First-principles data

DFT-r2SCAN run on Ir_i in amorphous Si2N2O, in the 0 charge state, mean over the most stable site of each cell (remark: this method missed its lab check; a learned potential made the glass; the guest binds to a flaw of the glass in some cells) finished: distance from Ir to its nearest neighbor = 1.98 Å
DFT-r2SCAN run on Ir_i in amorphous Ga2O3, in the +3 charge state, mean over the most stable site of each cell (remark: this method missed its lab check; a learned potential made the glass) finished: distance from Ir to its nearest neighbor = 1.93 Å